Computed values

the transition state for diffusion of O into the Si-terminated NbSi2(10-12) surface, the most weakly bound atom of an adsorbed layer of 9.8 O atoms/nm² (10 per cell), with the others left on the surface, between its most stable site up to 2.15 Å deep and that 2.15 to 4.3 Å deep; rev-vdW-DF2 (remark: the layer reconstructs the surface, and other reconstructions may be lower); O vibrational frequency (lower of two transverse modes, frozen lattice): 250 cm⁻¹; wavenumber ν̃ of the higher of two localised O modes across the path in a static lattice: 688 cm⁻¹
TS for O penetration into the Si/Ti-terminated TiSi(210) surface, axes b < c < a, the most weakly bound atom of an adsorbed layer of 5.1 O atoms/nm² (5 per cell), with the others left on the surface, between its most stable site on the surface and that up to 2.15 Å deep; rev-vdW-DF2 (remark: the saddle leads to a state with a displaced host atom); O vibrational frequency (lower of two transverse modes, frozen lattice): 475 cm⁻¹; wavenumber ν̃ of the higher of two localised O modes across the path in a static lattice: 512 cm⁻¹
subsurface O_i at the Al-terminated γ-TiAl(110) surface, indices of the four-atom cell, the most weakly bound atom of an adsorbed layer of 10.2 O atoms/nm² (7 per cell), with the others left on the surface, most stable site up to 2.15 Å deep; rev-vdW-DF2 (remark: metastable, as a structure with another adatom moved lies lower); ν$_{min}$(O) (lowest of 3 modes, fixed host): 277 cm⁻¹; middle of three vibrational eigenfrequencies with only the O atom free to move: 406 cm⁻¹; highest of the three vibrational frequencies of O (host atoms fixed): 575 cm⁻¹
O adatom on the ferromagnetic Ni(100) surface, O at 1.8 at./nm², strongest binding site; rev-vdW-DF2; ν$_{min}$(O) (lowest of 3 modes, fixed host): 331 cm⁻¹; middle of three vibrational eigenfrequencies with only the O atom free to move: 337 cm⁻¹; highest of the three vibrational frequencies of O (host atoms fixed): 358 cm⁻¹